Simulation summary

F interstitial in amorphous In-Ga-Zn-O (In:Ga:Zn = 5:1:6), site occupied as fluoride at defect charge -1, F shared by two Zn cations 1.98 and 2.02 Å away, electron chemical potential at the CBM, ½F2 reference state
functional: r2SCAN
remark: a learned potential made the glass; not checked against measurements; one site in one model
E^f (q = -1): -3.24 eV

atomic H adsorbed on Ru(10-15) precovered with 8.9 O per nm², 1.35 nm² cell
functional: rev-vdW-DF2
remark: this method missed its lab check on clean surfaces; the search may have missed a lower arrangement of the layer
formation energy w.r.t. H2 gas: -0.18 eV
change in adsorbate binding energy from the clean surface (positive = weakened, negative = strengthened): 0.46 eV

adsorbed Rh(CO)3 on Rh(111)
functional: rev-vdW-DF2
remark: this method missed its lab check
E_f (vs. Rh(s), CH4(g), H2O(g), H2(g)): 3.37 eV

Ni(CH2CHCH)/NiAl(110) adsorption system (Al/Ni-terminated, 6.4 Al(CH3)/nm² preadsorbed), supercell area of 0.94 nm²
functional: r²SCAN+rVV10//rev-vdW-DF2
remark: the same calculation in rev-vdW-DF2 missed its lab check on clean surfaces; the layer rearranges into a higher form than its reference, and a lower one may exist; an adsorbed state may be short-lived
E_f [reference phases: Ni(s), CH4(g), H2(g)]: 4.82 eV
change in adsorbate binding energy from the clean surface (positive = weakened, negative = strengthened): 0.60 eV

extra O atom at an interstitial site near the amorphous Al2O3/amorphous InGa3Zn2O8 interface, amorphous InGa3Zn2O8 layer, 1.6 Å away from interface 2, bonded to 1 oxygen when the charge is +2, and to 2 gallium and 1 zinc when it is -2, Fermi level at the top of the valence band of amorphous InGa3Zn2O8, with respect to O2 molecules
functional: HSE06
remark: one site in one model; includes a wider rearrangement of the stack; not converged with the cell's size; not checked against measurements
defect formation energy E_f for q = +2: -2.00 eV

adsorbed MoO(CH2CHCH2) on Mo(111)
functional: RPBE//rev-vdW-DF2
remark: the same calculation in rev-vdW-DF2 missed its lab check
E_f (vs. Mo(s), CH4(g), H2O(g), H2(g)): 1.59 eV

adsorbed CCHCH2CC on Ir(111)
functional: RPBE//rev-vdW-DF2
remark: the same calculation in rev-vdW-DF2 missed its lab check
formation energy referenced to gas-phase CH4 and H2: 6.83 eV

an O vacancy near the interface of amorphous SiO2 on amorphous InGaZnO4, 2.2 Å into the amorphous InGaZnO4 from interface 1, at a site bonded to 1 Ga + 1 In + 1 Zn, Fermi level at the VBM of amorphous InGaZnO4, against O2 molecules
functional: HSE06
remark: one site in one model; a lower structure may be missing; not checked against measurements
defect formation energy E_f for q = +2: -1.54 eV

OH adsorbed on Si-terminated ZrSi2(021) (axes c < a < b)
functional: RPBE//rev-vdW-DF2
remark: the same calculation in rev-vdW-DF2 missed its lab check
formation energy referenced to gas-phase H2O and H2: -1.03 eV

Hf/N-terminated HfN(100) with adsorbed Hf(NH3)Cl2
functional: rev-vdW-DF2
remark: this method missed its lab check; the program warned about an electronic state
E_f (vs. Hf(s), HCl(g), NH3(g), H2(g)): -5.30 eV

Cl_O in amorphous Ga-Zn oxide (Ga:Zn = 2:1), O site with bonds to Ga (1.84, 1.88 Å) and Zn (1.96 Å) before defect formation, εF at the CBM, μ = ½E(Cl2) and ½E(O2)
functional: HSE06
remark: a learned potential made the glass; not checked against measurements; one site in one model; includes a lasting rearrangement of the glass
E^f (q = -1): 2.91 eV

F_O in amorphous In-Ga oxide (In:Ga = 1:1), where the host O had bonds of 2.02 Å to Ga and 2.09, 2.17 and 2.33 Å to In, Fermi level at the bottom of the conduction band, with respect to 1/2 F2 and 1/2 O2
functional: HSE06 (relaxed in HSE06)
remark: a learned potential made the glass; not checked against measurements; one site in one model; the ion has left its site, so it's more like an interstitial near a neutral vacancy
E^f (q = -1): -0.01 eV